DFT results

tetragonal Ag-Cu compound Ag3Cu2 (P4/mmm) by EAM (force field) (remark: without LO-TO splitting) => ω_max(Γ) 238 1/cm
Co2Ga2Ge (P-3m1) by MACE-MPA-0 (machine-learned potential) (remark: without LO-TO splitting) => ω_max(Γ) 246 1/cm